| Formula | System | Method | Remark | Mean initial-state O 1s binding-energy shift (relative to the same atoms without the defect) [eV] |
|---|---|---|---|---|
| a-InGaZnO₄ | 12 O atoms (those within 4 Å of the defect) at an O vacancy (charge +2; the missing O was bonded to 2 In, 1 Ga and 1 Zn; nearest metals Ga at 2.2 Å, Zn at 2.4 Å, In at 2.4 Å, In at 3.0 Å and Zn at 3.4 Å) | r2SCAN meta-GGA | not checked against measurements; a learned potential made the glass; without the cell's charged background, about 0.2 eV higher per unit of positive charge | 0.16 |